amorphous phase of In-Ga-Zn-O with 1:1:2 cation stoichiometry, Ga atom (bonded to 4 O at 1.79 to 1.94 Å), quenched sample no. 6, free of defects; HSE06 on r2SCAN geometries (remark: such values missed their lab check; a learned potential made the glass; the sign means little, as η is near 1); ⁷¹Ga quadrupolar coupling constant C_Q: -14.6 MHz
ionization of [Si(C₆H₆O₇)(OH)₂(H₂O)] in water to its conjugate base [Si(C₆H₆O₇)(OH)₃]⁻ and H⁺, ligand, in any protonation state: citrate; ωB97M-V/SMD//B3LYP-D4 with no outer waters and a literature proton hydration energy (remark: this method missed its lab check; the method's mean absolute error on like measurements is 4.1 log units); acid dissociation constant (pKa) at 25 °C: -1.9; ΔG° of reaction at 25 °C: -11.1 kJ mol⁻¹
C_S point defect in suspended monolayer 1T-SnS₂; HSE06 (remark: the same atoms are lower as another defect; such values missed their lab check); (+/0) thermodynamic transition level above the valence band edge: 1.61 eV; (+/0) thermodynamic transition level below the conduction band edge: 0.91 eV; (+1/0) charge transition level relative to the vacuum level: -5.83 eV
gaseous SiCl(OEt)⁻, doublet, anion of: chloro(ethoxo)silicon; ωB97X-D3(BJ); Hirshfeld partial charge on silicon: -0.26 e; Hirshfeld partial charge on chlorine: -0.38 e; Hirshfeld charge on the ethoxy ligand: -0.36 e; Hirshfeld spin density on Si: 0.82; Hirshfeld spin density on Cl: 0.07; Hirshfeld ρ_spin(OEt): 0.11